Computed values

r²SCAN-D4//PBE0-D3(BJ) predicts that the gas-phase reaction Ti(iPr)4 → TiH(iPr)3 + propene (remark: not checked against measurements) has a reaction enthalpy ΔH_r at T = 298 K of 121.9 kJ mol⁻¹. r²SCAN+rVV10 predicts that the reaction Co(THF)2* + 2 Cl* → Co vacancy + CoCl2(THF)2(g) at a top Co atom (originally bonded to 5 Cl) on CoCl2(10-14) (lateral cell area of 1.49 nm²) (remark: not checked against measurements) has a desorption energy of the volatile etch product of 2.16 eV. DFT-PBEsol predicts that perovskite-structured SrTiO3 ((110) film at +1% biaxial strain, space group Cc, pseudocubic axes a ≤ b) (remark: the same calculation in PBEsol on the r2SCAN+rVV10 structure missed its lab check) has an optical dielectric constant ε_opt (E ∥ a) of 6.11, a clamped-ion permittivity along the b axis of 6.11 and an ε_∞ (E ∥ c) of 5.85. PBE0-D3(BJ)//ωB97X-D3(BJ) predicts that the gas-phase dissociative electron attachment e⁻ + AsH2Ph → AsH2⁻ + Ph (remark: not checked against measurements) has a thermochemical onset at 0 K of 1.88 eV. ωB97M-V//r²SCAN+rVV10 gives adsorption structure of HCOOH on dehydrated a-SiO2 bearing 1.4 free OH nm⁻² and strained, surface-exposed silicon atoms (adsorbed without dissociation, 0.69/nm²) (remark: the same calculation in r2SCAN+rVV10 missed its lab check; one small patch, and a learned potential made the glass; the surface is metastable, as it has a lower form; at best metastable, as a reacted form is lower in r2SCAN+rVV10) an adsorption energy, defined as E(adsorbate/surface) − E(surface) − E(free adsorbate) of -1.00 eV. RPBE//r²SCAN+rVV10 gives the reaction Al* + 3 F* + 2 CO(g) → Al vacancy + AlF3(CO)2(g) at a top Al atom (originally bonded to 2 O and 2 F) on a-Al2O3 with 7.2 F/nm² (lateral cell area of 1.11 nm²) (remark: not checked against measurements; one patch of a glass that a learned potential made; the surface is metastable, as it has a lower form) a net reaction energy per atom removed of 1.04 eV. PBEsol on r²SCAN geometries predicts that slip by 1/2[1-10] on (111) in Al2Pt (Fm-3m) (cut between adjacent atomic planes with a spacing of 1.71 Å) (remark: not checked against measurements) has a γ_us (normal relaxation only) of 1312 mJ/m². r²SCAN+rVV10 predicts that the reaction Si-CH3 + NH3 → Si-NH2 + CH4 of one molecule with one Si-CH3 bond in hydrogenated amorphous silicon carbon nitride (SiCN:H) with 39 at.% H (model composition Si36N22C28H54) (at one 1.85 Å bond picked for a low product, with the attacked Si bonded to 2 N and 2 C, and the leaving C to 3 H and 1 Si at angles of 108°, 110° and 114° to the bond, with the molecule beside it, before it reacts) (remark: the glass is a bond-switching model) has an attacked-Si Bader charge of 2.96 e, an atoms-in-molecules (AIM) net charge of the leaving carbon of -0.72 e, a Bader charge of the molecule-derived N of -1.19 e and a Bader effective charge of the H atom that undergoes transfer of 0.40 e. r²SCAN with HSE06 band edges predicts that Sb on Pb's site in tetragonal PbTiO3 (P4mm) (remark: a charge may not be stable; this method missed its lab check on levels) has a zero-phonon line (ZPL) for hole capture at q = 0 of 2.89 eV, a d_FC (hole capture, initial charge state 0) of 0.68 eV, an average phonon energy for hole capture in charge state 0 of 77 meV, a lower limit of the Huang-Rhys parameter for hole capture at q = 0 of 8.8, a classical activation energy for non-radiative capture of a hole by the defect with charge 0 of 1.78 eV and a free-to-bound emission linewidth at 300 K (hole capture in charge state 0) of 0.57 eV. DFT (r2SCAN) predicts that zirconium-doped P6₃mc ZnO with 2.08% substitution on the zinc sublattice (8.8×10²⁰ dopant atoms/cm³) (periodically doped with neutral impurities, r2SCAN cell parameters from before doping) (remark: not checked against measurements) has a mean stress-free linear lattice strain of 0.422 %, a c-axis strain ε_c for an unconstrained cell of 0.381 %, a fractional change in lattice spacing normal to c if the supercell were relaxed of 0.443 %, a linear lattice dilation per unit dopant density of 4.79 Å³ and a calculated lattice-strain component of ΔE_g upon doping of -0.018 eV. a collision-limit estimate on PBE0-D3(BJ) with Lindemann falloff gives the gas-phase reaction SiH2Br2 → SiHBr2 + H (remark: not checked against measurements) a log10 of an upper bound on the rate constant in s⁻¹ at 300 °C, in 100 Pa of N2 of -17.4. DFT-PBEsol gives Cl substituting for Al at the metastable form of the coincidence interface of IrAl(110) with O-terminated α-quartz SiO2(0001) (area per solute 1.27 nm², supercell with 10:6 surface cells, rotation angle 0°, in-plane strains in SiO2 of 1.4% and -0.6%) (remark: not checked against measurements; an idealized interface, with no sites tried inside the SiO2; the partner has distorted; the clean interface may be only metastable; the solute relaxes over 1 Å off that site) a minimum segregation energy over all sites, relative to a substitutional site in bulk IrAl (negative if bound) of -3.33 eV. rev-vdW-DF2//r²SCAN+rVV10 predicts that SiCl4* on β-Ga2O3(010) fluorinated with 2.9 on-top and 8.7 bridging F per nm² (adsorbed without dissociation, 0.73/nm²) (remark: not checked against measurements; the surface is metastable, as it has a lower form; at best metastable, as a reacted form is lower in r2SCAN+rVV10) has an adsorption energy, defined as E(adsorbate/surface) − E(surface) − E(free adsorbate) of -0.53 eV. RPBE on r²SCAN geometries gives interstitial silver in WC (P-6m2) (remark: not checked against measurements; it pushes an atom of C off its site) a dissolution energy of Ag, referenced to bulk Ag of 13.37 eV. DD-RSH-CAM predicts that boron at the arsenic position in As2Se3 (C2/m) (4i Wyckoff site, 6 Se neighbours, mean distance 2.69 Å) has a shortest B–Se bond length, q = 0 of 2.05 Å, a displacement of B from the lattice site in charge state 0 of 0.83 Å, a shortest B–Se bond length, q = -2 of 2.04 Å and a displacement of B from the lattice site in charge state -2 of 0.80 Å. CCSD(T)//PBE0-D3(BJ) gives the gas-phase reaction TaEtF4 → TaHF4 + C2H4 (remark: not checked against measurements) a reaction enthalpy ΔH_r at T = 298 K of 137.5 kJ mol⁻¹.